Calculated properties

Compound & Symmetry & Case & Theory & Remark & Surface formation energy [J m-2] \\
\hline
Ba2AgSi & R3m, no. 160 & (11-20)-oriented surface, 6.8 Å thick layer & MACE-MPA-0 (machine-learned potential) & - & 0.49 \\
KNaRu2O6 & C2/c, no. 15 & (001)-oriented surface, 3.4 Å thick layer & DFT-PBEsol & not the ground state & 0.31 \\
Al2SiSe & I-42d & (110) surface, 6.0 Å film & DFT (LDA) & doubtful: it includes the strain energy of another functional's geometry & 0.86 \\
Ag4ZnIn2 & C2/m, no. 12 & (100)-oriented surface, 17.4 Å thick layer & r2SCAN+D3(BJ)-ATM & - & 0.92 \\
Ti2NiAs & P21/m, no. 11 & (010)-oriented surface, 3.6 Å thick layer & SG4 & doubtful: it includes the strain energy of another functional's geometry & 2.13 \\
Nb5WMo4 & P4/mmm & (101) surface, 6.3 Å film & rev-vdW-DF2 & doubtful: it includes the strain energy of another functional's geometry & 3.40 \\
Li2CaAg2As2 & R-3m & (10-11) surface, 11.2 Å film & DFT-r2SCAN & - & 0.89 \\
CoNi3 & R-3m, no. 166 & (11-20)-oriented surface, 7.3 Å thick layer & MACE-MPA-0 (machine-learned potential) & - & 2.86 \\
SrPo & Fm-3m & (001) surface, 13.5 Å film & DFT-PBEsol & - & 0.31 \\
YInSe2 & R3m, no. 160 & (11-20)-oriented surface, 8.1 Å thick layer & DFT-PBEsol & - & 0.58 \\
Ca4Zn2Al & R-3m, no. 166 & (10-11)-oriented surface, 8.7 Å thick layer & rMS-RPBEl & doubtful: it includes the strain energy of another functional's geometry & 0.45 \\
ordered Ba0.5Ca0.5 & P4/nmm, no. 129 & (100)-oriented surface, 14.0 Å thick layer & MS0 & doubtful: it includes the strain energy of another functional's geometry & 0.40 \\
BaCaCdAs2 & Cmc21 & (100) surface, 8.8 Å film & MACE-MPA-0 (machine-learned potential) & - & 0.78 \\
ScAlGe & I4/mmm, no. 139 & (001)-oriented surface, 13.7 Å thick layer & PET-OMat-S (machine-learned potential) & - & 0.78 \\
Nb3WMo6 & P21/m, no. 11 & (100)-oriented surface, 15.0 Å thick layer & HSE03 & doubtful: it includes the strain energy of another functional's geometry & 3.29 \\
CrB-type SrGe & Cmcm & (001) surface, 10.3 Å film & DFT-r2SCAN & - & 0.63 \\
FeCo5Zn2 & I4/mmm & (100) surface, 7.9 Å film & PET-OMat-S (machine-learned potential) & - & 1.94 \\
Pt5Ni & P-62m & (10-10) surface, 16.3 Å film & DFT-HSE06 & doubtful: it includes the strain energy of another functional's geometry & 1.69 \\
ZrMo2B4 & Immm, no. 71 & (100)-oriented surface, 7.8 Å thick layer & DFT-PBEsol & - & 3.40 \\
Sn2HgS3 & I4/mmm, no. 139 & (100)-oriented surface, 5.9 Å thick layer & DFT-r2SCAN & - & 0.45 \\
YAgSi & Pnma & (010) surface, 8.3 Å film & PET-MAD-S 1.6 (machine-learned potential) & - & 1.56 \\
BaLa2O2 & I4/mmm, no. 139 & (101)-oriented surface, 4.1 Å thick layer & vdW-DF3-opt1 & doubtful: it includes the strain energy of another functional's geometry & 0.58 \\
Hf2NiAsP & P63/mmc, no. 194 & (10-10)-oriented surface, 6.5 Å thick layer & DFT-HSE06 & doubtful: it includes the strain energy of another functional's geometry & 1.99 \\
AlHfNbO6 & P42nm, no. 102 & (100)-oriented surface, 9.3 Å thick layer & DFT-r2SCAN & - & 1.30 \\